- intermetallic MgZr₂, (10-11) film, roughly 14 angstroms thick: HSE work function 3.8 eV
- intermetallic YCo₂Zn (space group R3m), (112̄0)-oriented surface, film thickness 4.0 Å: GGA-PBEsol work function 4.3 eV
- Y4RhNi (space group C2/c), (001) surface, 10.1 Å film: GGA-PBEsol work function 3.0 eV
- intermetallic CoCu₂ (space group P6̄m2), (112̄0)-oriented surface, film thickness 7.4 Å: r²SCAN work function 4.4 eV